DFT results

Task: estimate the DFT (r2SCAN) result for the (101) surface of Li11RhMo6O24 (P1) (remark: perhaps lowered by a distortion).
Answer: specific surface energy 0.42 J m⁻²

Q: What does r2SCAN+rVV10 give for the cubic Al2 Ni1 Rh1 (110) surface (Fm-3m, No. 225) (nonmagnetic calculation)?
A: The specific surface energy is 1.91 J m⁻².

Task: estimate the DFT (r2SCAN) result for the monoclinic Na2 O10 Sr4 (40-1) surface (C2/c, No. 15).
Answer: specific surface energy 0.41 J m⁻²

Task: estimate the DFT (r2SCAN) result for the (111) surface of LiScAg2 (Fm-3m).
Answer: specific surface energy 1.01 J m⁻²

Q: What does r2SCAN+rVV10 give for the (10-2) surface of Ra6AgS5 (P21/m)?
A: The specific surface energy is 0.39 J m⁻².

Q: What does r2SCAN+rVV10 give for the rhombohedral Al1 Cd1 Sb1 Se1 (01-18) surface (R3m, No. 160)?
A: The specific surface energy is 0.64 J m⁻².

Task: estimate the DFT (r2SCAN) result for the tetragonal Ru1 Tc1 V6 (213) surface (I4/mmm, No. 139).
Answer: specific surface energy 3.37 J m⁻²

Task: estimate the DFT (r2SCAN) result for the cubic Bi1 K1 O3 Rb2 (110) surface (P2<sub>1</sub>3, No. 198).
Answer: specific surface energy 0.29 J m⁻²

Task: estimate the DFT (r2SCAN) result for the rhombohedral Al7 Co1 O12 (0001) surface (R-3, No. 148) (nonmagnetic calculation).
Answer: specific surface energy 2.02 J m⁻²

Q: What does r2SCAN+rVV10 give for the monoclinic In1 Nb5 Te3 (20-1) surface (Cm, No. 8)?
A: The specific surface energy is 0.86 J m⁻².

Q: What does DFT (r2SCAN) give for the cubic Cr1 Ga4 (310) surface (Im-3m, No. 229) (nonmagnetic calculation)?
A: The specific surface energy is 1.73 J m⁻².

Q: What does DFT (r2SCAN) give for the orthorhombic Si3 Zr2 (103) surface (Pmma, No. 51)?
A: The specific surface energy is 1.73 J m⁻².

Q: What does DFT (r2SCAN) give for the cubic Al2 O1 Ti6 (111) surface (Fm-3m, No. 225)?
A: The specific surface energy is 1.99 J m⁻².

Task: estimate the DFT (r2SCAN) result for the monoclinic Ca3 Er1 O16 Sc7 Th1 (010) surface (P2<sub>1</sub>, No. 4).
Answer: specific surface energy 1.07 J m⁻²

Task: estimate the DFT (r2SCAN) result for the (31-1) surface of InAlS3 (Cc).
Answer: specific surface energy 0.46 J m⁻²

Q: What does DFT (r2SCAN) give for the orthorhombic Ca7 O16 Pd1 Zn8 (130) surface (Pmn2<sub>1</sub>, No. 31)?
A: The specific surface energy is 1.06 J m⁻².

Q: What does DFT (r2SCAN) give for the tetragonal Bi1 O2 Th2 (112) surface (I4/mmm, No. 139)?
A: The specific surface energy is 1.02 J m⁻².

Q: What does DFT (r2SCAN) give for the tetragonal Tc2 Ti1 V2 (001) surface (I4/mmm, No. 139)?
A: The specific surface energy is 2.99 J m⁻².

Q: What does r2SCAN+rVV10 give for the tetragonal Sb2 Sr4 Te1 (211) surface (I-42d, No. 122) (remark: perhaps lowered by a distortion)?
A: The specific surface energy is 0.73 J m⁻².

Q: What does DFT (r2SCAN) give for the tetragonal Ce1 P2 Ru2 (001) surface (I4/mmm, No. 139)?
A: The specific surface energy is 1.16 J m⁻².

Q: What does DFT (r2SCAN) give for the orthorhombic B1 Cr1 Ga1 (010) surface (Cmcm, No. 63)?
A: The specific surface energy is 1.06 J m⁻².

Q: What does DFT (r2SCAN) give for the triclinic Ce1 Hf3 O8 (102) surface (P-1, No. 2)?
A: The specific surface energy is 1.26 J m⁻².

Task: estimate the DFT (r2SCAN) result for the rhombohedral Mg1 N2 Ta1 (10-17) surface (R-3m, No. 166).
Answer: specific surface energy 1.48 J m⁻²

Task: estimate the DFT (r2SCAN) result for the cubic Al1 La1 O6 Sr1 Ti1 (211) surface (F-43m, No. 216).
Answer: specific surface energy 1.52 J m⁻²

Q: What does DFT (r2SCAN) give for the (102) surface of ZrGe7O16 (P2)?
A: The specific surface energy is 1.02 J m⁻².

Task: estimate the DFT (r2SCAN) result for the zinc-blende magnesium telluride (211) surface.
Answer: specific surface energy 0.54 J m⁻²

Task: estimate the DFT (r2SCAN) result for the monoclinic Ca3 Li6 Mg1 N8 P2 (101) surface (Pm, No. 6) (remark: may be polar).
Answer: specific surface energy 1.10 J m⁻²

Task: estimate the r2SCAN+rVV10 result for the (1-10) surface of NaMgAl13Te20 (P1).
Answer: specific surface energy 0.27 J m⁻²

Q: What does r2SCAN+rVV10 give for the rhombohedral Ca3 In3 S16 Sc8 (0001) surface (R-3m, No. 166)?
A: The specific surface energy is 0.20 J m⁻².

Task: estimate the DFT (r2SCAN) result for the trigonal B1 C1 N1 Ta6 (2-1-11) surface (P312, No. 149).
Answer: specific surface energy 2.60 J m⁻²

Task: estimate the DFT (r2SCAN) result for the orthorhombic Cu6 In6 Sr1 (101) surface (Immm, No. 71).
Answer: specific surface energy 0.84 J m⁻²

Q: What does DFT (r2SCAN) give for the tetragonal Se1 Zr3 (001) surface (P4<sub>2</sub>/n, No. 86)?
A: The specific surface energy is 1.52 J m⁻².